Computed values

Task: estimate the r²SCAN result for GaInAg2Te4 (space group I-42m).
Answer: cell volume per atom 32.3 Å³ per atom

Task: estimate the r²SCAN result for neutral v_{Rh} (4-fold site) in GaRh3La2Si4 (space group P-4m2) (30-atom host supercell).
Answer: average outward breathing displacement of the defect's nearest neighbours 0.196 Å and max. displacement of host atoms 0.246 Å

Task: estimate the GGA-PBEsol result for Al2Au3NiZr2 (space group P3m1).
Answer: bulk modulus 155 GPa

Task: estimate the optB86b-vdW result for a thin (001)-oriented layer of ordered Cd0.5Hg0.5Te (thickness: approx. 12 Å, indexing: ordered cell, substitution: Se for outermost Te).
Answer: calculated bandgap 0.61 eV

Task: estimate the GGA-PBEsol result for ordered Sn0.25Si0.75O2 (space group Immm).
Answer: bulk modulus 256 GPa

Q: What does GGA-PBEsol give for a thin (110)-oriented layer of Al5Cu (~9 Å thick ({111} of the parent cubic lattice), outermost Al replaced by Mg)?
A: The work function Φ is 3.73 eV.

Q: What does GGA-PBEsol give for NiFe3Mn (space group I4mm)?
A: The cell volume per atom is 10.8 Å³ per atom.

Task: estimate the r²SCAN result for In2MgPo4 (space group I-42m).
Answer: heat of formation -0.45 eV atom⁻¹

Q: What does N12 give for neutral Ga_{i} in Ga4NiPt3La2 (space group P-4m2) (pure-element reservoirs, 30-atom supercell) (remark: doubtful: it includes the strain energy of another functional's geometry)?
A: The formation enthalpy is 0.47 eV.

Q: What does BEEF-vdW give for a neutral Os interstitial in PbOsO3 (space group I41/amd) (40-atom cell, from the pure elements) (remark: doubtful: it includes the strain energy of another functional's geometry)?
A: The formation enthalpy is 4.94 eV.

Task: estimate the PET-OMAD-S (machine-learned potential) result for Re_{Mo} (next to 2 V and 6 W) in Mo6W5V (space group Immm) (substituted fraction x = 1/12).
Answer: energy of substitution -0.12 eV

Task: estimate the r²SCAN result for an InAgS2(100) slab (space group Pmn2_1) (6.2-Å-thick slab).
Answer: ionization potential (IP) 5.94 eV